Simulation summary

Q: What does transition-state theory on rev-vdW-DF2//r2SCAN+rVV10 give for the etch step (*O)2Si(OH)2 + H2O(g) + H2O(g) → (*O)Si(OH)3 + *OH + H2O(g) (H2O breaking the Si-O back bond, with a second H2O as the proton's relay; once the site has reacted with 1 H2O) on amorphous SiO2 surface bearing 1.4 free OH groups per square nanometer (surface Si with pre-reaction bonds to O of 1.61, 1.63, 1.63 and 1.64 Å, of which the 1.61 Å one breaks, lateral cell area 1.45 nm²) (remark: r2SCAN+rVV10 missed its lab check on barriers; a higher saddle may lie on the way; one patch of a glass that a learned potential made; one site of one small amorphous model; the barrier may be largely the molecule's release from another site; the saddle may be that of another motion; the surface is metastable, as it has a lower form)?
A: The log10 of the rate constant in s⁻¹ for reaction from the adsorbed state at 25 °C is -26.4, the log10 of the rate constant in s⁻¹ for reaction from the adsorbed state at 250 °C is -9.3 and the log10 of the rate constant in s⁻¹ for reaction from the adsorbed state at 600 °C is -0.2.

Q: What does transition-state theory on HSE06-D3(BJ)//r2SCAN+rVV10 give for the reaction O-GaEt2* + H2O → O-GaEt(OH)* + C2H6 (co-reactant's ligand exchange; following O-H* + GaEt3 → O-GaEt2* + C2H6; the grafted Ga is bonded to one O and one OH of the surface) on hydroxylated α-Al2O3(0001) with 15.3 bridging OH per nm² (simulation box cross-sectional area: 1.37 nm2) (remark: r2SCAN+rVV10 missed its lab check on barriers)?
A: The log10 of the rate constant (s⁻¹) for reaction from the adsorbed state at 300 °C is 4.2 and the log10 of the rate constant (s⁻¹) for reaction from the adsorbed state at 400 °C is 5.6.

Q: What does transition-state theory on rev-vdW-DF2//r2SCAN+rVV10 give for the reaction PHC(CH3)3* → PH2* + CH2C(CH3)2(g) (β-hydride elimination; the group's β H atom goes to the P atom that bore the alkyl) at the two atoms of one dimer (Ge-PHC(CH3)3 and Ge-H) on hydrogen-passivated (2×1) reconstruction of the germanium (001) surface, outside the reaction site (slab model with a 2.56 nm² lateral cell) (remark: not checked against measurements; a lower path may exist; its electronic state is in doubt)?
A: The log₁₀ of the first-order rate constant for barrier crossing at 300 °C, in s⁻¹ is -5.6, the log₁₀ of the first-order rate constant for barrier crossing at 400 °C, in s⁻¹ is -2.5 and the log₁₀ of the first-order rate constant for barrier crossing at 500 °C, in s⁻¹ is -0.3.

Q: What does transition-state theory on rev-vdW-DF2//r2SCAN+rVV10 give for the etch step (*Si)(*SiH)2SiH + H2O(g) + NH3(g) → (*Si)(*SiH)2Si(OH) + H2(g) + NH3(g) (H2O replacing H, with NH3 as the proton's relay) on Si(110), with one H on each top Si atom (1.25 nm² cell) (remark: r2SCAN+rVV10 missed its lab check on barriers)?
A: The log10 of the rate constant in s⁻¹ for reaction from the adsorbed state at 25 °C is -5.8, the log10 of the rate constant in s⁻¹ for reaction from the adsorbed state at 250 °C is 0.9 and the log10 of the rate constant in s⁻¹ for reaction from the adsorbed state at 600 °C is 4.3.

Q: What does transition-state theory on r2SCAN+rVV10 give for the reaction Ga-N-H* + Ti(NMe2)4 → Ga-N-Ti(NMe2)3* + HNMe2 (next cycle's ligand exchange; following N-H* + GaMe3 → N-GaMe2* + CH4 and then N-GaMe2* + NH3 → N-GaMe(NH2)* + CH4 and then N-GaMe(NH2)* + NH3 → N-Ga(NH2)2* + CH4; the grafted Ga is bonded to one N and one NH2 of the surface) on (0001) surface of β-Si3N4 covered with NH2 (6.0 nm⁻²) and NH (6.0 nm⁻²) (simulation box cross-sectional area: 1.50 nm2) (remark: this method missed its lab check on barriers)?
A: The log10 of the rate constant (s⁻¹) for reaction from the adsorbed state at 100 °C is 4.0, the log10 of the rate constant (s⁻¹) for reaction from the adsorbed state at 200 °C is 5.9, the log10 of the rate constant (s⁻¹) for reaction from the adsorbed state at 300 °C is 7.1 and the log10 of the rate constant (s⁻¹) for reaction from the adsorbed state at 400 °C is 8.0.